First-principles data

With MVS, we obtain for a substitutional Mn impurity at the Ni site (Mn(Ni)) (next to 12 Ni) in Ni7Sn in Fm-3m, No. 225 (1/28 substitution) (remark: doubtful) a cell spin magnetic moment of 17.85 μB.
Calculations on a substitutional Pd impurity at the Al site (Pd(Al)) in AgAlO2 in P63/mmc, No. 194 (1/8 substitution) with PBEsol+SOC (remark: doubtful: the moment doesn't fit the electron count, so bands are partly filled on this k-mesh) yield a cell spin magnetic moment of 0.600 μB, a maximum site-projected spin moment of 0.309 μB and a maximum absolute site-resolved orbital moment m_orb of 0.033 μB.
Calculations on a substitutional Sb impurity at the Se site (Sb(Se)) in ordered PbSe0.5Te0.5 in R3m, No. 160 (1/7 substitution) with DFT-HSE06 (remark: doubtful) yield a cell spin magnetic moment of 0.500 μB and a maximum site-projected spin moment of 0.127 μB.
With DFT-r2SCAN, we obtain for a neutral Sn vacancy (V(Sn)) in Cd3SnTe4 in I-42m, No. 121 (32-site supercell) (remark: doubtful: the moment doesn't fit the electron count, so bands are partly filled on this k-mesh) a cell spin magnetic moment of 0.501 μB and a maximum site-projected spin moment of 0.066 μB.
With N12, we obtain for a substitutional Sb impurity at the Po site (Sb(Po)) in Cs2PoCl2Br4 in I4/mmm, No. 139 (1/4 substitution) a cell spin magnetic moment of 1.003 μB and a maximum site-projected spin moment of 0.159 μB.
Calculations on Ag substituting for Mg in Li2MgCdBi2 in P-4m2 (1 in 4) with DFT (LDA) (remark: doubtful) yield a cell spin magnetic moment of 0.011 μB and a maximum site-projected spin moment of 0.002 μB.
Calculations on a neutral O vacancy (V(O)) in K5CoSeO2 in P4/mmm, No. 123 (36-site supercell) with r2SCAN+rVV10 yield a cell spin magnetic moment of 8 μB and a maximum site-projected spin moment of 1.935 μB.
With DFT-PBEsol, we obtain for a neutral O vacancy (V(O)) (next to 1 Ca, 1 Mn and 1 W) in double perovskite Ca2MnWO6 (40-site supercell) (remark: not the ground state) a cell spin magnetic moment of 18 μB and a maximum site-projected spin moment of 3.990 μB.